Computed values

Ga₂SnTe (space group I4̄2d), Cd_Ga, 25% Cd | r²SCAN-L | calculated HOMO-LUMO gap: 0.000 eV